Calculated properties

r2SCAN+rVV10 run on (110) NbNi₄Al₅ surface (No. 123), 8.1 Å thick finished: workfunction = 4.69 eV
PBEsol run on (112̄0) 15R-zinc monosulfide surface, 5.7 Å thick finished: theoretical smallest valence-to-conduction band gap at the same k-point = 2.663 eV; vs measured: bulk ZnS (zincblende, F-43m): band gap 3.54 eV (300 K, direct)
r2SCAN+rVV10 run on Cs2TlMnCl6 (Fm-3m) finished: total magnetic moment per atom = 0.40 Bohr magnetons per atom
r2SCAN run on CaCuP (P63/mmc), Ge substituting for P, 12.5% Ge (remark: doubtful: the average over energy may be far from the value at the Fermi level itself, and can even change the other way) finished: electronic density of states near the Fermi level (within about 0.4 eV) = 0.131 states/eV per atom
PBEsol run on SrAu₂Ag₂ (No. 139), substitutional Li on the Ag site, 1 in every 10 substituted finished: electronic density of states near the Fermi level (within about 0.4 eV) = 0.338 states/eV per atom
HSE06 run on Tl2CuNiF6 (P4/mmm), neutral F vacancy (next to 1 Cu and 1 Ni), 30-atom cell (remark: not the ground state) finished: net spin magnetization integrated over the cell = 8 μ_B, maximum local spin moment = 1.802 μ_B
SOGGA run on (100) CaCuSn surface (No. 129), 11.1 Å thick finished: electronic density of states near the Fermi level (within about 0.2 eV) = 0.389 states/eV per atom
PBEsol run on iridium monoboride (IrB) (No. 62), (010) face, 7.7 Å thick finished: workfunction = 5.09 eV